Calculated properties

formula & space group & system & method & remark & result \\
\hline
KV$_2$O$_4$(IO$_3$)$_3$ & Ima2 & geometry optimized with r2SCAN & G₀W₀@HSE06 & - & computed least direct gap 3.41 eV \\
TiSn$_2$O$_4$ & P4$_2$/mbc & vanadium dopant on a Ti site & r²SCAN with HSE06 band edges & - & transition level above valence band (+1/0) 0.35 eV \\
Ba$_3$Nb$_2$O$_8$(0001) [R$\bar{3}$m]/PbS(100) [Fm$\bar{3}$m] heterostructure & - & - & r²SCAN+rVV10 with HSE06 band edges & this method missed its lab check & conduction offset (film less substrate) 2.78 eV \\
Ti2IrS6 & C2/m & - & r²SCAN+rVV10 & - & quadrupole coupling size (Ir) 320 MHz; highest NQR line (Ir) 160 MHz \\
Ba$_3$Sb$_2$O & Pbam & - & r²SCAN with spin–orbit coupling & The undoped crystal's own electrons and holes change the coefficient by 10 μV/K or more up to 10¹⁸ per cm³ at 600 K and up to 10¹⁹ at 900 K, and the second set's often at heavier doping and lower temperature too. Those values, of which some even have their sign reversed, hang on the gap, and on giving electrons and holes the same relaxation time. r2SCAN usually makes a gap too narrow. HSE06 gives these bands a gap of 0.90 eV & undoped Seebeck coefficient with scattering by density of states (300 K) 149 μV/K; undoped Seebeck coefficient with scattering by density of states (600 K) -27 μV/K; undoped Seebeck coefficient with scattering by density of states (900 K) -22 μV/K \\
I-42d SiO2(100) on F-43m GaSb(110) & - & - & r²SCAN+rVV10 & - & work of separation 0.51 J/m²; interface dipole 0.73 eV \\
Rb$_4$CmF$_{10}$ & P$\bar{1}$ & - & r²SCAN shifted to the HSE06 gap & - & refractive index at long wavelengths 1.68; electronic permittivity 2.84; refractive index at 589 nm 1.63; birefringence at long wavelengths 0.114; birefringence at 589 nm 0.636; onset of direct absorption at 1 per μm 1.24 eV \\
Pt$_2$HfIn & P6$_3$/mmc & - & r2SCAN & - & field gradient Vzz (Pt) -16.5 ×10²¹ V/m²; field gradient's asymmetry (Pt) 0.00 \\
MnSbO$_4$ & I4$_1$md & Mössbauer signal from 121Sb nuclei & r2SCAN & - & quadrupole coupling (Sb) 2.14 mm/s; field gradient Vzz (Sb) -4.89 ×10²¹ V/m²; field gradient's asymmetry (Sb) 0.36 \\
CaNi$_2$Pt$_3$ & P6/mmm & - & r2SCAN & The state that began with all its spins parallel has lost its moments, and lies 13 meV per spin above this order in r2SCAN, which is far less than parallel spins do in the model. So its spins don't follow the model, and none of these values can be relied on & mean field temperature 119 K; Curie Weiss temperature -105 K; fastest magnon speed 63 km/s \\
BaCa2Ag & Cmcm & - & r2SCAN & - & quadrupole coupling size (Ca) 1.11 MHz; highest NQR line (Ca) 0.234 MHz; field gradient Vzz (Ag) -4.91 ×10²¹ V/m²; field gradient's asymmetry (Ag) 0.24 \\
RePO$_5$ & C2/c & - & r²SCAN shifted to the HSE06 gap & - & direct absorption at 589 nm 23 per μm \\